Computed values

According to DFT-r2SCAN, tetragonal Re$_2$Fe in No. 139 (without spin polarization) has a density of 17.75 g/cm³, an E$_{coh}$ of 5.99 eV per atom and a DOS at the Fermi level of 2.585 per eV per atom.